rev-vdW-DF2 run on CoCl2* dissociation to CoCl* + Cl* on the (111) face of Si-terminated CoSi2 carrying 3.6 N(CH3)2 per nm², cell cross-section 1.12 nm^2 (remark: the layer rearranges into a higher form than its reference, and a lower one may exist) finished: Co-Cl distance in the transition state (breaking bond) = 2.63 Å, magnitude of the transition state's imaginary frequency (rigid slab) = 79 cm-1, net Bader charge on the adsorbate in the transition state = -0.99 e, zero-point correction to the forward barrier = -0.02 eV